Formula & Space group & Case & Method & Isotropic ¹³C hyperfine coupling a [MHz] & Axial ¹³C hyperfine coupling b (A∥ = a + 2b) [MHz] & Net spin on the atom (in its Voronoi cell) [electrons] \\
\hline
4H-silicon carbide & - & (N$_\text{i}$ + Cl$_\text{C}$) complex, 4H polytype, charge -1, spin 1/2, on the hexagonal site of C, about Cs symmetry, nucleus: C with 4 Si at 1.88 to 1.89 Å, 3.54 Å from the atom with the most spin, mean of 2 alike & DD-PBE0 on HSE06 geometries & 25.0 & 0.23 & 0.005 \\
C & Fd-3m & Be on C's site next to O on C's site, charge -1, spin 1/2, about Cs symmetry, nucleus: C with 4 C at 1.53 to 1.55 Å, 2.32 Å from the atom with the most spin, mean of 2 alike & DD-PBE0 on HSE06 geometries & 42.8 & 4.43 & 0.038 \\